Calculated properties

amorphous SiO2 with 4.1 OH per nm², band of the bend of CH bonded to two C and Hf (the 4th highest in wavenumber of 5 such; 2 modes per cell) at the reacting site before the step O-H* + O-Hf(C5H5)(NMe2)2* → (O)2Hf(C5H5)(NMe2)* + HNMe2 (earlier: HfCp(NMe2)3 binds at O-H and loses NMe2 as HNMe2), 1.5 nm² cell
functional: PBEsol
remark: not checked against measurements; one small patch, and a learned potential made the glass; rough, from few k-points
in-plane IR intensity per cell (x + y): 2.9 km/mol

Ge(100)-(2×1) surface made up of H–Ge–Ge–OH dimers with all OH groups on one side of the row, band of the umbrella of CH3 bonded to Si (3 modes per cell) at the reacting site after the step O-H* + SiMe3(NMe2) → O-SiMe3* + HNMe2, A_cell = 1.3 nm²
functional: PBEsol
remark: not checked against measurements; the product may have lower forms; rough, from few k-points
in-plane IR intensity per cell (x + y): 110 km/mol

Si(100)-(2×1), with one NH2 and one H on each dimer, and every NH2 on the same side of the row, band of the bend of SiH bonded to three Si (6 modes per cell) at the reacting site before the step N-H* + HfCl4 → N-HfCl3* + HCl, 1.2 nm² cell
functional: PBEsol
remark: not checked against measurements; rough, from few k-points
in-plane IR intensity per cell (x + y): 1700 km/mol

α-Al2O3(0001) (hydroxylated, bridging OH: 15.3 nm⁻²), band of the rock of CH3 bonded to Si (mixed with the bend of OH bonded to two Al; the 2nd highest in wavenumber of 3 such; 2 modes per cell) at the reacting site after the step O-H* + SiMe3Cl → O-SiMe3* + HCl, A_cell = 1.4 nm²
functional: rev-vdW-DF2
remark: not checked against measurements; the product may have lower forms
IIR per cell (E ⊥ surface): 4.5 km/mol

β-Si3N4(0001) with 6.0 NH2 and 6.0 NH per nm², band of the N-H stretch of weakly hydrogen-bonded NH bonded to two Si (one mode per cell) at the reacting site after the step N-H* + SiH2I2 → N-SiH2I* + HI, 1.5 nm² cell
functional: PBEsol
remark: not checked against measurements; the product may have lower forms
IIR per cell (E ⊥ surface): 21 km/mol

bare Ru(0001), band of the up-and-down vibration of H bonded to three Ru (2 modes per cell) at the reacting site after the step H2 → H* + H* (H2 dissociates at a bond to H), 1.0 nm² cell
functional: r2SCAN+rVV10
remark: not checked against measurements; the product may have lower forms
IIR per cell (E ⊥ surface): 0.7 km/mol

GaN(0001), with NH2 on three in four of the top Ga atoms and NH3 on the rest, band of the scissor of NH2 bonded to Ga (the 4th highest in wavenumber of 4 such; 3 modes per cell), 1.0 nm² cell
functional: PBEsol
remark: not checked against measurements; the slab has an unscreened polarization field
IIR per cell (E ⊥ surface): 18 km/mol

Si0.5Ge0.5(100)-(2×1) at 1 ML H coverage (one H on each dimer atom), band of the symmetric C-H stretch of CH3 bonded to Si (3 modes per cell) at the reacting site after the step Si-H* + SiMe3(NMe2) → Si-SiMe3* + HNMe2, A_cell = 1.2 nm²
functional: PBEsol
remark: not checked against measurements; one random arrangement of the alloy; the product may have lower forms
IIR per cell (E ⊥ surface): 6.0 km/mol